{"formula": "stepped Si(001)-2x1:Cl surface, SB steps, rebonded edge structure", "case": "reaction GeH4(g) + Cl* → GeH3* + HCl(g) (exchange with a surface group; the two bonds swap partners) at a surface Si atom that is rebonded to a step, surface cell area 4.73 nm²", "xc": "rev-vdW-DF2//r2SCAN+rVV10", "remark": "not checked against measurements", "activation barrier (from the adsorbed state) [eV]": 1.64, "transition-state energy (relative to the separated reactants) [eV]": 1.42, "reverse barrier (from the adsorbed products) [eV]": 1.00, "overall barrier (largest rise from any state to a later one, desorption included) [eV]": 1.64}
{"formula": "a-SiO2 surface covered with fluorine at 4.1 atoms/nm²", "case": "reaction F* + HfCl4 → Cl* + HfFCl3, 1.45 nm² surface unit cell", "xc": "optB88-vdW//r2SCAN+rVV10", "remark": "r2SCAN+rVV10 missed its lab check on barriers; an unconfirmed saddle; one patch of a glass that a learned potential made; the slab has a lower form", "activation barrier (from the adsorbed state) [eV]": 0.95, "transition-state energy (relative to the separated reactants) [eV]": 0.24}